First-principles data

HfScZr$_6$Sb$_4$P$_4$ (space group Cm) by rev-vdW-DF2 (remark: doubtful: it includes the strain energy of another functional's geometry) -> formation energy referenced to the P3m1 phases of HfZr$_3$Sb$_2$P$_2$ and ScZr$_3$Sb$_2$P$_2$ -3.289 meV atom⁻¹